Calculated properties

## thermal atomic layer deposition of platinum on Pt(111) from alternating pulses of Pt(CH₃)₂(1,5-cyclooctadiene) and H₂O, doses: 10 Pa for 2 s then 100 Pa for 10 s, with 5 s purges, cod: 1,5-cyclooctadiene
a mean-field microkinetic model on RPBE//rev-vdW-DF2 (worse than guessing on published processes) results
remark: this model missed its lab check; the precursor already loosens a ligand as it lands; the model has no sink for the precursor's carbon, so any that stays limits growth; no growth of Pt; that may be false, as this functional puts deposition too far uphill
net Pt loading per cycle at T = 100 °C: 0.00 atoms/nm²
net Pt loading per cycle at T = 200 °C: 0.00 atoms/nm²
net Pt loading per cycle at T = 300 °C: 0.00 atoms/nm²
net Pt loading per cycle at T = 400 °C: 0.00 atoms/nm²